Simulation summary

Crystal & Symmetry & System & Theory & Typical B–B nearest-neighbor distance [angstrom] & Typical distance d(B–Ru) to the closest Ru atom [angstrom] & Typical Ru–Ru nearest-neighbor distance [angstrom] \\
\hline
Ru & P63/mmc & randomly placed interstitial B atoms, 12.0 per 100 lattice sites & DFT (PBEsol) & 2.93 & 2.02 & 2.58 \\